DFT results

## SnBrI3 (P21), at 4 GPa
rVV10 results
longest distance from Br to its first shell of neighbours: 2.506 Å
change in volume: -18.81 %

## CsSnFBr2 (P21/m), at a pressure of 1.5 GPa
HSE06 results
longest distance from Br to its first shell of neighbours: 2.974 Å
change in volume: -9.443 %

## B2BrI5 (Pm), at a pressure of 8 GPa
HSE06+D3 results
longest distance from Br to its first shell of neighbours: 1.881 Å
change in volume: -38.40 %

## Fr2Mn2BrCl5 (Amm2), +1.6% [100] uniaxial strain
HSE06 results
remark: not the ground state
longest distance from Br to its first shell of neighbours: 2.727 Å

## RbC2N2Br (C2/m), -2.25% (001) biaxial strain
PBEsol results
longest distance from Br to its first shell of neighbours: 2.096 Å

## CsPbBr3 (caesium lead bromide) (Cmcm), +1.2% (010) biaxial strain
r2SCAN results
longest distance from Br to its first shell of neighbours: 3.068 Å
strain normal to the (010) plane: -2.102 %

## AcBr2I (Cmcm), +3% [010] uniaxial strain
r2SCAN results
longest distance from Br to its first shell of neighbours: 4.056 Å
mean transverse strain: -0.632 %

## CsK2Br3 (Immm)
r2SCAN results
longest distance from Br to its first shell of neighbours: 3.589 Å

## Al2S2ClBr (Cm), -1.2% biaxial strain in the (010) plane
HSE06+D3 results
longest distance from Br to its first shell of neighbours: 2.242 Å
strain normal to the (010) plane: 0.179 %

## SnBr2I2 (C2/c), at a pressure of 3 GPa
r²SCAN+D3(BJ) results
longest distance from Br to its first shell of neighbours: 2.467 Å
change in volume: -18.77 %

## GaBr2I (C2/m), at a pressure of 4 GPa
HSE06+D3 results
longest distance from Br to its first shell of neighbours: 2.429 Å
change in volume: -26.06 %

## BaHBrCl (Pm), at a pressure of 2 GPa
HSE06 results
longest distance from Br to its first shell of neighbours: 3.775 Å
change in volume: -6.129 %